MgZr2 (C2/m) / r²SCAN / min. internuclear distance: 3.079 Å
(010)-oriented Ru2AgCu3 surface (Amm2), 3.8 Å thick film / HISS / computed energy band gap: 0.00 eV